PBE+D3(BJ) gives NbMoSSe3 (P3m1) (+1% uniaxial strain along [1-100]) a mean transverse strain of -0.198 %. GGA-PBE predicts that SnPb2S3 (I4/mmm) (-0.75% uniaxial strain along [001]) has a mean transverse strain of 0.083 %. GGA-PBEsol predicts that KNaFeF4 (I4mm) (+2% uniaxial strain along [001]) has a mean transverse strain of -0.526 %. GGA-PBE predicts that NaFe2O3 (P-3m1) (+1.5% uniaxial strain along [1-100]) (remark: not the ground state) has a mean transverse strain of -0.432 %. GGA-PBEsol gives TaNbN2 (P3m1) (-1% uniaxial strain along [11-20]) a mean transverse strain of 0.249 %. GGA-PBE predicts that corundum-type titanium(III) oxide (#167) (under uniaxial strain of -1% in the [11-20] direction) has a mean transverse strain of 0.338 %. GGA-PBE predicts that tetragonal In2 Zn1 (#140) (under uniaxial strain of +0.8% in the [001] direction) has a mean transverse strain of -0.206 %. PBE+D3(BJ) predicts that hexagonal In1 Nb1 S4 (#187) (under uniaxial strain of +1% in the [11-20] direction) has a mean transverse strain of -0.427 %. GGA-PBE gives In4SiGe3O14 (R-3m) (-1% uniaxial strain along [1-100]) a mean transverse strain of 0.337 %. GGA-PBE gives tetragonal hafnium oxide (#137) (under uniaxial strain of -1% in the [001] direction) a mean transverse strain of 0.100 %. GGA-PBEsol gives Ti4CrAlN2 (P-6m2) (-0.5% uniaxial strain along [0001]) a mean transverse strain of 0.088 %. GGA-PBEsol gives hexagonal magnesium telluride (#186) (under uniaxial strain of +2% in the [11-20] direction) a mean transverse strain of -0.728 %.